Calculated properties

neutral complex [ReO3(C6H5O2)(H2O)] in water, distorted octahedral, singlet, ligand bound by 1 phenolic O and 1 phenolic OH, protonated at coordinated phenolic O; ligand, in any protonation state: catecholate / B3LYP-D4/C-PCM with no outer waters / O–H bond length for the most positively charged H 0.973 Å / zero point energy EZP 350.9 kJ/mol / CN_Re 6